{"compound": "a-InGaZnO4 (low density, 5.24 g/cc)", "system": "H atom (neighbours Zn at 1.69 Å (which has 3 O), Zn at 1.81 Å (4 O); nearest O at 2.65 and 2.85 Å) at interstitial H (charge -1; as H on metal; nearest metals Zn at 1.7 Å, Zn at 1.8 Å, In at 3.1 Å, In at 3.4 Å and Zn at 3.7 Å)", "method": "r²SCAN", "remark": "such values missed their lab check, which had only other elements; a learned potential made the glass; the structure isn't a minimum in HSE06; usually not the lowest form at this charge; includes a lasting rearrangement of the glass", "nuclear quadrupole coupling constant C_Q of ²H [MHz]": 0.064, "asymmetry parameter of the nuclear quadrupole interaction": 0.10}
{"compound": "amorphous 2:2:1 indium-gallium-zinc oxide", "system": "H atom (of a hydroxyl; nearest O at 0.972 and 2.03 Å; its O has Ga at 1.88 Å (which has 4 O), In at 2.13 Å (5 O)) at interstitial H (charge -1; as a hydroxyl; nearest metals Ga at 2.3 Å, In at 2.7 Å, Ga at 2.9 Å, In at 2.9 Å and Ga at 2.9 Å)", "method": "r²SCAN", "remark": "such values missed their lab check, which had only other elements; a learned potential made the glass; metals trap two of the electrons, and in HSE06 such forms are almost never as stable as charge +1", "nuclear quadrupole coupling constant C_Q of ²H [MHz]": 0.278, "asymmetry parameter of the nuclear quadrupole interaction": 0.08}
{"compound": "amorphous In-Ga oxide (In:Ga = 1:1)", "system": "H atom (of a hydroxyl; nearest O at 0.979 and 1.96 Å; its O has Ga at 1.90 Å (which has 4 O), In at 2.28 Å (6 O), In at 2.56 Å (7 O)) at interstitial H (charge +1; as a hydroxyl; nearest metals Ga at 2.4 Å, In at 2.7 Å, Ga at 3.0 Å, Ga at 3.0 Å and In at 3.1 Å)", "method": "r²SCAN", "remark": "such values missed their lab check, which had only other elements; a learned potential made the glass", "nuclear quadrupole coupling constant C_Q of ²H [MHz]": 0.256, "asymmetry parameter of the nuclear quadrupole interaction": 0.08}
{"compound": "non-crystalline In-Zn oxide of metal composition In:Zn = 1:5", "system": "H atom (neighbours Zn at 1.71 Å (which has 3 O), Zn at 1.84 Å (3 O), In at 2.15 Å (4 O); nearest O at 2.75 and 2.79 Å) at an O vacancy holding one H (charge +1; as H on metal; the missing O was bonded to 1 In and 3 Zn; nearest metals Zn at 1.9 Å, Zn at 2.0 Å, In at 2.4 Å, Zn at 2.8 Å and Zn at 3.1 Å)", "method": "LAK on r2SCAN geometries", "remark": "such values missed their lab check, which had only other elements; a learned potential made the glass", "nuclear quadrupole coupling constant C_Q of ²H [MHz]": 0.045, "asymmetry parameter of the nuclear quadrupole interaction": 0.64}